{"formula": "bare (001) face of TiSi₂ in the C54 structure versus a-SiO₂ with an areal OH density of 4.1 nm⁻²", "case": "initial uptake of dicarbonyl(cyclopentadienyl)(ethyl)ruthenium with no inhibitor, p_precursor = 10 Pa", "xc": "transition-state theory on r2SCAN+rVV10 (no better than guessing on published processes)", "remark": "this method missed its lab check on sticking probabilities; first steps on ideal surfaces, not a film's selectivity; one patch of a glass that a learned potential made; the slab has a lower form; this approach missed its lab check on selectivity; uptake on SiO2 is rough; uptake on TiSi2(001) may be too high", "base-10 logarithm of the TiSi₂(001)-to-SiO₂ uptake rate ratio at 150 °C": 6.3, "base-10 logarithm of the TiSi₂(001)-to-SiO₂ uptake rate ratio at 250 °C": 6.1, "base-10 logarithm of the TiSi₂(001)-to-SiO₂ uptake rate ratio at 350 °C": 5.9}